Simulation summary

unsupported slab model of β-Ga2O3(-201) built from 6 cation layers of the C2/m crystal, 2×1 slab supercell, top and bottom each binding 4 H2O per 45 Å² cell, (hkl) in the 12.2 × 3.0 × 5.8 Å setting | LDA on r²SCAN+rVV10 geometries (remark: not checked against measurements; some molecules are loosely bound and turn easily; sensitive to the arrangement of H) | magnitude of the difference between its faces' vacuum levels: 0.01 eV
low-density amorphous structure of InGaZnO4 at 5.24 grams per cubic centimetre, O atom (bonded to 1 In, 1 Ga and 2 Zn; 3.52 Å from the defect) at an O vacancy (charge 0; the missing O was bonded to 1 Ga and 2 Zn; nearest metals Ga at 1.6 Å, Zn at 1.7 Å, Zn at 2.1 Å, Zn at 2.9 Å and Ga at 3.0 Å) | r²SCAN (remark: such values missed their lab check; a learned potential made the glass; includes a lasting rearrangement of the glass) | quadrupole coupling C_Q of ¹⁷O: 1.33 MHz | field-gradient asymmetry η: 0.74
perovskite CaHfO3, (110) film at 0% biaxial strain, space group P-1, pseudocubic axes a ≤ b, single domain at 0 K and fixed strain | r²SCAN+rVV10 with PBEsol's Born charges and ε∞ (remark: not checked against measurements) | mean static permittivity: 28.5 | static permittivity normal to the film: 31.5 | static permittivity along a: 37.8 | static permittivity along b: 24.0 | static permittivity along c: 23.7
gaseous Cu2(C14H25N2O)2 in the saturated vapor over solid Cu2(C14H25N2O)2 (C14H25N2O has SMILES COC(=NC1CCCCC1)[N-]C1CCCCC1), molecular solid, P21/c, 2 f.u. per primitive cell | r²SCAN+rVV10//rev-vdW-DF2 (remark: the same calculation in rev-vdW-DF2 missed its lab check on differences between like compounds; melting and decomposition are ignored; a very soft mode may overstate the entropy and pressure) | mole fraction (at the temperature where the vapor pressure is 1 Torr): 1
beta-silicon carbide, K dopant on a C site (KC) | HSE (remark: a less sure level; may be too deep) | transition level above valence band (+1/0): 2.08 eV | transition level below conduction band (+1/0): 0.14 eV
gaseous Co(HCOO)Cp | ωB97M-V//ωB97X-D3(BJ) | energy of the doublet relative to the quartet: 36.8 kJ/mol
gas-phase reaction MoF6 + Si(NH2)3 → MoF5 + SiF(NH2)3, second reactant: a molecular model of a K centre, which is a threefold Si with an unpaired electron; surface modeled: silicon nitride | ωB97X-D3(BJ) | Hirshfeld charge on the Mo in the first product: 1.08 e | Si-F distance (new bond in the second product): 1.61 Å | Si-F Mayer bond order (new bond in the second product): 1.09 | Hirshfeld charge on the Si in the second product: 0.50 e
bare Ru(0001) versus 4H-SiC(0001), with one OH on each top Si atom, initial uptake of bis(ethylcyclopentadienyl)ruthenium after the inhibitor aniline (100 Pa; a layer with a one-molecule gap in each cell wherever it stays), gas-phase precursor at a pressure of 10 Pa | transition-state theory on r²SCAN+rVV10 (no better than guessing on published processes) (remark: this method missed its lab check on sticking probabilities; first steps on ideal surfaces, not a film's selectivity; this approach missed its lab check on selectivity; uptake on Ru(0001) may be too high; uptake on hydroxylated SiC may be too high) | log10 of the uptake rate on Ru(0001) over that on hydroxylated SiC (150 °C): 31.0 | log10 of the uptake rate on Ru(0001) over that on hydroxylated SiC (250 °C): 26.3 | log10 of the uptake rate on Ru(0001) over that on hydroxylated SiC (350 °C): 23.0